Computed values

GaSe (gallium monoselenide), 2D slab, bilayer, one layer rotated by 180°, Se at the hollow site by r²SCAN+D3(BJ) -> E_vac − E_CBM 3.7 eV